{"compound": "(30-31) hexagonal BaPt₃Cu₂ surface", "space_group": "#191", "method": "r2SCAN", "E_surf [J/m²]": 1.45}
{"compound": "tetragonal CeZrSb", "space_group": "#139", "method": "r2SCAN", "volume per atom [Å³/atom]": 27.6}
{"compound": "tetragonal RbPt₄Si₄", "space_group": "#87", "method": "r2SCAN", "B0 [GPa]": 130}
{"compound": "orthorhombic CaTm₂S₄", "space_group": "#62", "method": "r2SCAN", "shear modulus of elasticity [GPa]": 37, "Young's modulus of elasticity [GPa]": 95}
{"compound": "ThRuSi3", "space_group": "I4mm", "system": "(101) surface", "method": "r2SCAN", "E_surf [J/m²]": 1.70}
{"compound": "sulvanite Cu3NbTe4", "space_group": "P-43m", "method": "r2SCANh", "theoretical minimum direct energy gap [eV]": 2.09, "density ρ [g/cc]": 6.19, "formation energy ΔEcp relative to the most competing phases [meV/atom]": -105}
{"compound": "(013) orthorhombic Sr₂CaP₂ surface", "space_group": "#62", "method": "r2SCAN", "E_surf [J/m²]": 0.60}
{"compound": "(001) orthorhombic HoCuS₂ surface", "space_group": "#62", "method": "r2SCAN", "E_surf [J/m²]": 0.56}
{"compound": "tetragonal MnFe₈", "space_group": "#139", "method": "r2SCAN", "minimum site-exchange energy of two unlike atoms [eV]": -0.18}
{"compound": "La5AgTe4", "space_group": "C2/m", "system": "(31-2) surface", "method": "r2SCAN", "vacuum work function [eV]": 2.84}
{"compound": "monoclinic Tl₄ThTe₄", "space_group": "#12", "method": "HSE06", "theoretical minimum direct energy gap [eV]": 1.78, "theoretical band gap including spin-orbit coupling [eV]": 1.42}
{"compound": "CaPb31Se32", "space_group": "Pm-3m", "method": "HSE06", "theoretical electronic band gap [eV]": 0.74}
{"compound": "(11-20) rhombohedral Y₂ReAl₃ surface", "space_group": "#166", "method": "r2SCAN+rVV10", "E_surf [J/m²]": 1.76}
{"compound": "hexagonal RbSn₃", "space_group": "#194", "method": "r2SCAN+rVV10", "B0 [GPa]": 15}
{"compound": "Cd4TeS3", "space_group": "R3m", "method": "HSE06", "theoretical minimum direct energy gap [eV]": 0.67}
{"compound": "monoclinic LuYO₂(O₂)", "space_group": "#8", "method": "r2SCAN+rVV10", "density ρ [g/cc]": 7.29, "formation energy ΔEcp relative to the most competing phases [meV/atom]": 5, "cohesive energy [eV/atom]": 6.63}